First-principles data

With WC, we obtain for Ti3Se5 [C2/c, #15] a V/N of 20.3 Å^3/atom.
With vdW-DF-C09, we obtain for Y2NBi [P4/nmm] (+6.75% shear strain between [100] and [001]) a mean density of states in a window of roughly ±0.2 eV centred on E_F of 0.105 states/eV per atom.